{"compound": "HfZrSi2O8", "space_group": "#119", "system": "ε_biax = -4.5% in the (110) plane", "method": "PET-OMat-S (machine-learned potential)", "energy relative to the unstrained cell [meV/atom]": 47.77, "mean in-plane stress, positive in tension [GPa]": -15.73}
{"compound": "Na2Si2O5", "space_group": "P4/mmm", "system": "+0.5% biaxial strain in the (100) plane", "method": "DFT (PBEsol)", "energy relative to the unstrained cell [meV/atom]": -0.349, "mean in-plane stress, positive in tension [GPa]": -1.500}